DFT results

Compound	Symmetry	System	Theory	RMS displacement of O along one axis at 0 K (r2SCAN+U) [angstrom]	RMS displacement of O along one axis at 298 K (r2SCAN+U) [angstrom]
Ba₃Mn₇O₁₀	#47	element: O	harmonic phonons (r²SCAN+U, with PBEsol+U's Born charges)	0.0609	0.091